- substitutional O on an As site near the Al2O3/In0.5Ga0.5As(001) interface with As-terminated In0.5Ga0.5As, 9.4 Å into the In0.5Ga0.5As from interface 2, the lower As-terminated (001) face of In0.5Ga0.5As against Al2O3, at a site bonded to 2 Ga + 2 In: HISS (remark: one site in one model; shallow levels aren't counted) charge state stable throughout the band gap of In0.5Ga0.5As 1 e